Simulation summary

Within LDA, the (11-20) surface of WMoAl2N4 (space group P3m1) (7.5 Å film) (remark: doubtful: it includes the strain energy of another functional's geometry) is found to have a surface energy γ of 1.9 J m⁻².